Simulation summary

Task: estimate the PBE result for a (110)-oriented slab of AlNi (approximately 10 Å thick, with W on the outermost Al sites).
Answer: spin polarisation of the electronic states near the Fermi level 13.92 %